AgPN2 [I-42d], temperature: 300 by PET-OMAD, anharmonic (SCPH), static frequency at 300 K, on a structure that the potential relaxed and DFT didn't => static frequency of the lowest optical mode at Γ at 300 K by SCPH in a learned potential 91 cm⁻¹